* SnO2 (P42/mnm) with As on 2.08% of the Sn sites (5.7×10²⁰ cm⁻³), periodic array of neutral dopants, at the undoped r2SCAN lattice, no spin-orbit coupling: DFT-r2SCAN (remark: not checked against measurements) Fermi energy EF above the conduction-band minimum (CBM) 0.857 eV
* tungsten-doped cubic SrTiO3 (space group Pm-3m), 6.25% Ti-site substitution, 1.0×10²¹ cm⁻³, periodic neutral impurities, r2SCAN lattice of the undoped host, spin-orbit coupling neglected: LAK on r2SCAN geometries (remark: not checked against measurements) EF − E_CBM of the pure host at equal electron concentration with a homogeneous compensating background charge 0.221 eV
* HfS2:Br (space group P-3m1) with Br substituting 2.08% of S, [Br_S] = 6.2×10²⁰ cm⁻³, bulk layered material, ordered neutral dopants, lattice constants fixed at pristine r2SCAN+rVV10 values, SOC neglected: HSE06 on r2SCAN+rVV10 geometries (remark: not checked against measurements) height of the Fermi level above the conduction band bottom for rigid-band doping of the pure crystal to the same free-electron density 0.112 eV, density of states at the Fermi energy for a rigid-band model of the pristine host with equal electron density 9.9e+21 per eV per cm³
* anatase TiO2 (I41/amd) with a 6.25% Ta fraction on the Ti sublattice (1.8×10²¹ cm⁻³), periodic neutral impurities, r2SCAN lattice of the undoped host, spin-orbit coupling neglected: LAK on r2SCAN geometries (remark: not checked against measurements) Fermi energy EF above the conduction-band minimum (CBM) 0.446 eV
* bulk ZnTe (F-43m) in which 1.56% of the zinc sites are occupied by aluminum (impurity density 2.8×10²⁰ cm⁻³), ordered neutral dopants, r2SCAN+rVV10 lattice parameters of the pristine host, spin-orbit coupling neglected: DFT-r2SCAN (remark: not checked against measurements) height of the Fermi level above the conduction band bottom for rigid-band doping of the pure crystal to the same free-electron density 0.485 eV, density of states at the Fermi energy for a rigid-band model of the pristine host with equal electron density 2.6e+21 per eV per cm³
* F-substituted anatase TiO2 (I41/amd) ([F] = 9.1×10²⁰ cm⁻³, 1.56% of O sites), periodic neutral impurities, r2SCAN lattice of the undoped host, spin-orbit coupling neglected: LAK on r2SCAN geometries (remark: not checked against measurements) Fermi energy EF above the conduction-band minimum (CBM) 0.301 eV
* Si-substituted BAs (F-43m, B-site dopant fraction 3.12%, dopant concentration 1.1×10²¹ cm⁻³), periodic neutral impurities, r2SCAN lattice of the undoped host, spin-orbit coupling neglected: LAK on r2SCAN geometries (remark: not checked against measurements) EF − E_CBM of the pure host at equal electron concentration with a homogeneous compensating background charge 0.292 eV
* InGaZnO4 (R3m) with Ta on 6.25% of the Zn sites (7.7×10²⁰ cm⁻³), crystal with Ga and Zn in separate layers, periodic array of neutral dopants, at the undoped r2SCAN lattice, site symmetry m, no spin-orbit coupling: DFT-r2SCAN (remark: not checked against measurements) height of the Fermi level above the conduction band bottom for rigid-band doping of the pure crystal to the same free-electron density 1.729 eV, density of states at the Fermi energy for a rigid-band model of the pristine host with equal electron density 2.7e+21 per eV per cm³